First-principles data

1. Pt2NbMn in P4/mmm, tetragonal: DFT (r2SCAN) (remark: without LO-TO splitting) maximum zone-center phonon frequency (no LO-TO splitting) 214 1/cm